Computed values

| Crystal | Symmetry | Functional | Result |
|---|---|---|---|
| LiCuS | R-3m, rhombohedral | HSE06 hybrid DFT | mean atomic volume 15 Å3/atom |
| Cu3NbTeSe3 | R3m, rhombohedral | HSE06 hybrid DFT | calculated E_g (direct) 2.50 eV |